{"formula": "orthorhombic Er₂Ni₂Al(001)", "sg": "Immm", "xc": "DFT-r2SCAN", "r²SCAN adsorption energy E_ads of molecularly adsorbed N₂ [eV]": -0.77}